Within DFT-LDA, TiMoRu2 (P4/mmm) is found to have a D(E) averaged from about 0.2 eV below to about 0.2 eV above EF of 0.753 states/eV per atom and an average band velocity magnitude at EF of 4.373 10⁵ m/s.